orthorhombic MgSiN2 ((010) plane strained biaxially by +2.4%) was studied in PBE+D3(BJ), where its volume equals 10.9 Å³ per atom.